Computed values

HSE run on AuAgSr2O4 (C2/m) (remark: doubtful: it includes the strain energy of another functional's geometry) finished: energy of mixing from SrAuO2 and SrAgO2 in the C2/m structure = 43.88 meV/atom